Within DFT-PBEsol, Fe_Ta at the 1/2⟨111⟩ screw dislocation in Ta [#229] (Burgers vector 1/2⟨111⟩, line along ⟨111⟩, one defect per 8.5 Å of line) is found to have a distance between Fe and its closest neighboring atom in the bulk of 2.75 Å and a Lowdin charge of Fe, bulk of 0.37 e.

Within DFT-PBEsol, the band of the scissor of NH2 bonded to Hf and Si (mixed with the scissor of NH2 bonded to Hf; 3 modes per cell) at the reacting site after the step N-HfCl2(NH2)* + NH3 → N-HfCl(NH2)2* + HCl (earlier: HfCl4 binds at N-H and loses Cl as HCl, then NH3 replaces the grafted group's Cl with NH2, releasing HCl) on β-Si3N4(0001) with 6.0 NH2/nm² and 6.0 NH/nm² (1.5 nm² cell) (remark: not checked against measurements; the product may have lower forms) is found to have an integrated IR absorption intensity per cell, polarised along the surface normal of 26 km/mol.

An O atom (bonded to 2 Si at 1.62 to 1.66 Å with an angle of 129°; 5.2 Å from the defect's centre; 0.8 Å into the amorphous SiO2 from the interface) at interstitial H (charge 0; spin moment 1 μB; 0.9 Å into the amorphous SiO2 from the interface) in a stack of SiO2 on Si0.75Ge0.25(001) pseudomorphic to Si was studied in r2SCAN ΔSCF on HSE06 geometries (remark: atoms' shifts narrowly missed their lab check; one small model of the interface; the alloy is an ordered stand-in; the mean of any spin-split line), where its O 1s core-level shift with respect to the mean binding energy in the interior of a-SiO2 without the defect equals -1.20 eV.

Within r2SCAN+rVV10, a free-standing (101) film of 6 cation layers cut from tetragonal (P42/nmc) ZrO2 (indexed on a 3.6 × 3.6 × 5.2 Å cell, bare, doped with 1 Mg for Zr and 1 O vacancy per 45 Å² cell, dopants in the middle layers) (remark: not checked against measurements; the doped film is only metastable) is found to have an effective coordination number averaged over Mg sites of 5.9, a mean Mg–ligand bond length of 2.182 Å, a ⟨q_Bader⟩ of Mg of 1.72 e, a d_min(Mg–V_O) of 4.23 Å and an average change in host bond vectors far from the dopant sites of 0.13 Å.

Within r2SCAN+rVV10, 6-layer MoS2 in the AbA–BcB–CaC–AbA–BcB–AbA stacking order (bottom to top) (sites lettered from the bottom, anions in capitals) (remark: not checked against measurements) is found to have an average electrostatic potential at the atoms of layer 2 relative to those of layer 1 (layers numbered from the bottom) of -46.6 mV, a number of electrons transferred per unit area from layer 1 to layer 2 above it of 1.67 ×10¹² cm⁻², an average electrostatic potential at the atoms of layer 3 relative to those of layer 2 (layers numbered from the bottom) of -55.9 mV, a number of electrons transferred per unit area from layer 2 to layer 3 above it of 1.76 ×10¹² cm⁻², an average electrostatic potential at the atoms of layer 4 relative to those of layer 3 (layers numbered from the bottom) of -56.4 mV and a number of electrons transferred per unit area from layer 3 to layer 4 above it of 1.77 ×10¹² cm⁻².

Substitutional gadolinium on the aluminum site in InAl3As4 [#215] (an ordered alloy, with the pure elements as reservoirs) was studied in r2SCAN with HSE06 band edges (remark: the guest's 4f shell is frozen; not checked against measurements), where its ΔHf (EF = E_VBM + Eg/2) equals -0.40 eV and its defect charge state q (EF at midgap) equals 0.00 e.

a single layer of SnS-type SnS (at +2% biaxial strain, in a form that is relaxed from a start with the two planes slid opposite ways, and the metals close together between the chalcogens, on the polar form's lattice) was studied in DFT (LDA) (remark: not checked against measurements), where its total energy with respect to the polar structure equals 432.64 meV per 4-atom cell.

Within DFT-r2SCAN, an O atom (bonded to 2 Ga and 1 Zn at 1.83 to 1.95 Å) in amorphous In-Ga-Zn-O (In:Ga:Zn = 1:1:4) (defect-free, quenched sample 5) (remark: such values missed their lab check; a learned potential made the glass; the sign means little, as η is near 1) is found to have a ¹⁷O NMR quadrupolar coupling parameter C_Q of -3.75 MHz and an EFG tensor asymmetry of 1.